compound	space group	case	method	calculated VBM–CBM gap [eV]	observed
CsCl-type caesium bromide	-	at 4 GPa	HSE06@PBE	5.78	CsBr (Pm-3m) at ambient pressure: band gap = 7.3 eV
InN₄Sc₂Y	P2/m, no. 10	+1.2% biaxial strain in the (001) plane	hybrid DFT (HSE06)	1.86	-